Calculated properties

PBE0-D3(BJ) gives the gas-phase reaction As(NEt2)3 → As(NHEt)(NEt2)2 + C2H4 (remark: not checked against measurements) a ΔH‡ (298 K), one step of 256.4 kJ mol⁻¹ and an entropy change from reactants to transition state at 298 K and 1 bar, one step of -1 J/(mol K). r²SCAN+rVV10//rev-vdW-DF2 predicts that the H-transfer step from adsorbed IrH(CO)3 to the Ir(111) surface, IrH(CO)3* → Ir(CO)3* + H* (remark: the same calculation in rev-vdW-DF2 missed its lab check) has a transition-state energy relative to the adsorbed reactant of 0.14 eV. HSE06-D3//r²SCAN+rVV10 predicts that AlCl3 adsorbed on Si(110), with one H on each top Si atom (coverage 0.80 per nm², intact) (remark: not checked against measurements; counts from the monomer, though the vapour can be largely dimers) has an adsorption energy E_ads (negative = exothermic) of -0.80 eV. DFT-r2SCAN gives intermetallic LaBi in Fm-3m, #225 (r2SCAN structure) (remark: without dispersion, so weakly bound layers or chains may lie too far apart; its Fermi surface is small, so slight doping could change this greatly) a G/A (ballistic) across (001) of 0.0264 ×10¹⁵ S/m², a G/A (ballistic) across (110) of 0.0273 ×10¹⁵ S/m² and a G/A (ballistic) across (111) of 0.0277 ×10¹⁵ S/m². r²SCAN+rVV10 predicts that GeH4 on Si0.5Ge0.5(100)-(2×1):Cl, one Cl on every dimer atom (coverage 0.82 per nm², intact) (remark: one random arrangement of the alloy) has a net Bader charge of the adsorbate of 0.01 e and a VL shift upon adsorption of 0.00 eV. r²SCAN+rVV10//rev-vdW-DF2 predicts that a layer of adsorbed N atoms on Si-terminated ZrSi2(021) (c < a < b setting) (0.92 nm² cell) (remark: not checked against measurements; the surface itself rearranges; lies above a mixture of thinner and denser layers in rev-vdW-DF2; may be far too high, as forms that rebuild the surface were set aside) has a ΔE_f per adsorbate at 13.1 nm^-2 vs. N2(g), mean of -1.09 eV. TASK gives interstitial H near the interface of SiO2 on Si0.75Ge0.25(001) strained to Si (1.9 Å into the amorphous SiO2 from interface 2, bonded to 1 O at charge +1, bonded to 1 Si at charge -1) (remark: one site in one model; a lower state of another sort isn't counted; the H stays a proton, with its electrons on the stack's own atoms; its depth differs with its charge; the same calculation in HSE06 missed its lab check) a spacing of the (q/q−1) and (q+1/q) charge transition levels, U_eff = ε(q/q−1) − ε(q+1/q), at q = 0 of -0.22 eV. RPA@PBEsol//r²SCAN+rVV10 gives EtOH adsorbed on hydroxylated monoclinic ZrO2(-111), with 4.5 bridging OH per nm² (coverage 0.75 per nm², intact) (remark: not checked against measurements; a bond of the surface opens) an adsorption energy E_ads (negative = exothermic) of -1.18 eV. PBEsol + Boltzmann transport with a constant relaxation time gives YB12 in Fm-3m (r2SCAN structure) (remark: the same calculation in r2SCAN missed its lab check on Hall coefficients for a constant mean free path) a low-field ordinary Hall constant at 295 K (positive if hole-like) of -4.53 ×10⁻¹⁰ m³/C. DFT-r2SCAN gives Gd-doped polar orthorhombic HfO2 (Pca2₁) with Gd on 6.25% of cation sites and charge-compensating vacancies on 1.56% of O sites ((001) film at -1% biaxial strain, one quasi-random Hf30Gd2O63 cell, single domain, axis 1 the long one and 3 along the polarization as counted from fluorite) (remark: not checked against measurements) a piezoelectric stress coefficient e33 of -1.00 C/m2, a piezoelectric stress coefficient e31 of -1.20 C/m2, a piezoelectric stress coefficient e32 of -1.39 C/m2, a piezoelectric stress coefficient e15 of -0.14 C/m2 and a piezoelectric stress coefficient e24 of 0.67 C/m2. DFT-HSE06 predicts that interstitial ruthenium diffusion in wurtzite GaN in P6_3mc, #186 (path: the lowest for long-range travel within one plane, charge +2) (remark: a change of spin could lower the barrier; not checked against measurements) has an E_m of 2.64 eV, a migration volume (positive if pressure raises the barrier) of 8.5 Å³, a dE_m/dε for in-plane biaxial strain, (001) plane (ε > 0 in tension) of -40 meV/%, a lowest (signed) strain coefficient of the migration energy among orientations, under uniaxial tension along [100] of -36 meV/% and a maximum strain derivative of the migration barrier over orientations, uniaxial stress along [100] (tensile strain positive) of 31 meV/%. DFT-r2SCAN gives P on Si's site next to a vacancy of C in 3C-SiC in F-43m (in its lowest form at each charge) (remark: not checked against measurements) a lowest eigenvalue of the elastic dipole tensor in charge state 0 (positive for lattice expansion) of -18.3 eV, an intermediate eigenvalue of the elastic dipole tensor in charge state 0 (positive for lattice expansion) of -1.6 eV and a highest principal component of the elastic dipole tensor, P_max (charge state 0, positive for expansion of the host) of 12.1 eV. DFT-r2SCAN predicts that interstitial Mn in HfO2 in Pca21 (in the lowest form on its migration path) (remark: depends on the cell's size; the supercell may bias an open shell's anisotropy; not checked against measurements) has a P_min (q = +3, E_F at VBM), lowest principal value of the elastic dipole tensor P_ij (P > 0 for expansion) of 13.6 eV, a median eigenvalue of P_ij for q = +3 and E_F = E_v (positive = lattice expansion) of 16.7 eV and a largest principal value of the elastic dipole tensor in charge state +3 with the Fermi level at the VBM (positive for lattice expansion) of 33.5 eV. HSE06 on r²SCAN geometries gives an O atom (bonded to 3 Ga at 1.81 to 2.04 Å) in amorphous ternary oxide containing indium and gallium in a mole ratio of 1 to 1 (defect-free, quenched sample 3) (remark: such values missed their lab check; a learned potential made the glass) a ¹⁷O quadrupolar coupling constant C_Q of 5.83 MHz. r²SCAN-D4//PBE0-D3(BJ) predicts that the gas-phase reaction Ni(EtCp)2 + NH3 → Ni(EtCp)(NH2) + EtCpH (remark: not checked against measurements; the saddle lies below the separated products; the barrier from the reactants' complex may be much higher) has a ΔH‡ (298 K), one step, relative to separated reactants of 113.5 kJ mol⁻¹. RPBE//rev-vdW-DF2 predicts that the reaction Si(CH3)3(OC(CF3)(CHC(CF3)(O)))* → hfac* + Si(CH3)3* on Ru(0001) (hfac: hexafluoroacetylacetonate) has an E_TS relative to the gas-phase reactant of 1.58 eV. r²SCAN+rVV10 gives Mn-doped monoclinic HfO2 (P21/c) with Mn on 9.38% of cation sites and charge-compensating vacancies on 4.69% of O sites (stress-free, one quasi-random Hf29Mn3O61 cell) a mean static k value at fixed strain of 16.6, a smallest principal value of ε_r^S (static) of 14.7, an intermediate principal value of the clamped static dielectric tensor of 17.3 and a highest principal component of the static clamped-strain permittivity of 17.9. DFT-r2SCAN gives a Ga atom (with a share of the trapped electrons; neighbours O at 1.84, 1.92 and 1.92 Å; nearest metal Zn at 2.51 Å; 1.67 Å from the defect) at an O vacancy (charge 0; the missing O was bonded to 1 In, 2 Ga and 1 Zn; nearest metals Ga at 1.7 Å, Zn at 1.8 Å, In at 2.4 Å, Ga at 2.5 Å and Ga at 3.4 Å) in low-density amorphous InGaZnO4 (5.53 g/cm³) (remark: not checked against measurements; a learned potential made the glass; with the core hole its sign may differ) an initial-state Ga 1s binding energy relative to the average for gallium in the defect-free film of -0.01 eV and a Ga 1s binding energy shift without final-state effects, relative to the same atom in the absence of the defect of 0.10 eV. DFT-PBEsol predicts that the gold–vacancy complex (Au_Ta–V_Ta) in Ta in Im-3m, #229 (in the lowest form on its migration path) (remark: this method missed its lab check) has a P_min, lowest principal value of the elastic dipole tensor P_ij (P > 0 for expansion) of -12.6 eV, an intermediate principal elastic dipole component (sign convention: positive = expansive) of -12.6 eV and a P_1 (elastic dipole principal values ordered P_1 ≥ P_2 ≥ P_3, positive for dilatation of the crystal) of -11.4 eV. DD-PBE0 on HSE06 geometries predicts that a chromium-on-gallium substitution in β-Ga2O3 in C2/m, #12 (charge 0, spin 3/2, on the Ga site with 6 O at a mean 2.00 Å, about Cs symmetry, nucleus: Ga with 4 O at 1.83 to 1.87 Å, 3.34 Å from the atom with the most spin, mean of 2 alike) (remark: the isotropic part lacks core polarization) has a ⁶⁹Ga isotropic hyperfine coupling of 7.43 MHz and an anisotropic part (A∥ − a_iso)/2 of the ⁶⁹Ga hyperfine interaction of 0.79 MHz. DFT-PBEsol gives a 180° wall with an (100) wall plane in the polar o-phase (Pca2_1) of Hf0.5Zr0.5O2 (with the tetragonal pattern kept and the polar layers in register, cations ordered in planes that alternate along c) (remark: not checked against measurements) a σ_DW of 219.2 mJ/m², a barrier for the whole domain wall to move one step, with oxygen crossing the cation plane of 876.2 mJ/m² and a polarisation change across the domain wall, with oxygen crossing the cation plane of 134.1 μC/cm². r²SCAN+rVV10 predicts that P/InP(110) (single adatom, bare surface) has a nearest-neighbour distance to In at the saddle point for the most facile hop of 2.69 angstrom, a transition-state height above the clean surface's topmost atom, for the lowest-barrier hop of 0.61 angstrom, an atoms-in-molecules (AIM) charge at the saddle point of the minimum-barrier hop of -0.31 e and a magnitude of the adatom's Hirshfeld spin moment at the transition state of the lowest-barrier hop of 0.67 μ_B. LAK on r²SCAN geometries gives a Zn atom (bonded to 4 O; 3.47 Å from the defect) at interstitial H (charge -1; as a hydroxyl; nearest metals Zn at 2.5 Å, Zn at 2.5 Å, Zn at 2.7 Å, In at 2.9 Å and Zn at 3.1 Å) in amorphous In-Zn oxide (In:Zn = 1:2) (remark: such values missed their lab check; a learned potential made the glass; it may ionize in a larger cell; metals trap two of the electrons, and in HSE06 such forms are almost never as stable as charge +1; includes a lasting rearrangement of the glass) a ⁶⁷Zn NMR quadrupolar coupling parameter C_Q of -11.8 MHz. r²SCAN+rVV10 gives Ta(NtBu)(NEt2)3 adsorbed on a free monolayer of MoS2 (coverage 0.72 per nm², intact) a net Bader charge of the adsorbate of 0.02 e and a VL shift upon adsorption of -0.28 eV.